Formula; Symmetry; Case; Method; Result
cubic Ti6ZnGa; Pm-3, cubic; Ge on the Ga site, 1 in 4; HSE06; substitutional energy -0.5 eV
orthorhombic V3Cr5; Cmmm, orthorhombic; neutral antisite vanadium on the Cr sublattice (site 3 of 3), 32-atom cell, V-rich; r2SCAN; E_form 0.0 eV